Simulation summary

formula & symmetry & system & functional & remark & highest phonon wavenumber at q = 0 (without LO–TO splitting) [cm⁻¹] \\
\hline
LaNaOSe & P4/nmm & - & optB88-vdW & without LO-TO splitting & 450 \\
BMgN2Na & I-4m2 & - & PBEsol & without LO-TO splitting & 1683 \\
Mg4TaNbN6 & Cm & +2.4% biaxial strain in the (100) plane & r2SCAN & without LO-TO splitting & 841 \\
Pb4SnTe5 & R-3m & -2% biaxial strain in the (0001) plane & GFN1-xTB (tight binding) & without LO-TO splitting & 199 \\
IrO4Tl4 & C2/m & - & PBEsol & without LO-TO splitting & 651 \\
AgAuI2 & P63/mmc & - & r2SCAN & without LO-TO splitting & 206 \\
ordered Sc0.5Al0.5N & P4/mmm & at 3 GPa & PBEsol & without LO-TO splitting & 643 \\
Li7O6Ta & R3 & +2.4% biaxial strain in the (0001) plane & r2SCAN & without LO-TO splitting & 739 \\
Ag2CdSe4 & I41/a & - & r2SCAN & doubtful: the cell's symmetry or starting geometry may have kept it from a lower structure; without LO-TO splitting & 241 \\
SrAg2PbS4 & I222 & on the lattice of SrAg2GeS4 & PBEsol & without LO-TO splitting & 365 \\
AlO4Ta & C2/c & - & r2SCAN & doubtful; without LO-TO splitting & 835 \\
Al2In3Ga3N8 & P3m1 & - & r2SCAN & without LO-TO splitting & 815 \\